{"formula": "anatase (titanium dioxide)", "case": "Va(O) center, ground-state structure at each charge state q", "xc": "HSE06", "remark": "an unsure charge correction; not checked against measurements", "change in defect formation energy at +1.5% volumetric strain under hydrostatic deformation, charge state +2, Fermi level at the VBM [meV]": -185, "strain-induced shift in formation energy under +2% in-plane biaxial strain on (001), q = +2, EF = E_VBM [meV]": -193, "change in defect formation energy at +1% strain under uniaxial stress along [100] for charge state +2, most favorable orientation, Fermi level at the VBM [meV]": -117}